{"compound": "MgTeO₄", "space_group": "#65", "method": "HSE06 hybrid DFT", "ΔH_f [eV per atom]": -1.60}
{"compound": "LiGa₃As₂Se₂", "space_group": "#115", "system": "(001)-oriented surface", "method": "r²SCAN+rVV10", "surface energy γ [J m⁻²]": 0.55}
{"compound": "ordered In₀.₈₇₅Al₀.₁₂₅P", "space_group": "#216", "method": "r²SCAN+rVV10", "rigidity modulus [GPa]": 35, "Young modulus [GPa]": 92}
{"compound": "Cu2MgZrO4", "space_group": "C2/m", "method": "HSE06 hybrid DFT", "computed band gap [eV]": 3.21}
{"compound": "Cs₂WO₄", "space_group": "#12", "method": "DD-RSH-CAM with spin-orbit coupling", "computed DD-RSH-CAM minimum direct gap minus fundamental gap [eV]": 0.05}
{"compound": "Ba₂AsF", "space_group": "#166", "method": "r2SCAN meta-GGA", "rigidity modulus [GPa]": 13, "Young modulus [GPa]": 34}
{"compound": "Sc₃Al₁₇N₁₇", "space_group": "#156", "method": "r2SCAN meta-GGA", "net spin moment [μB/atom]": 0.00}
{"compound": "K2In2BiSb", "space_group": "C2/m", "method": "r²SCAN+rVV10", "mean atomic volume [Å^3/atom]": 33.5}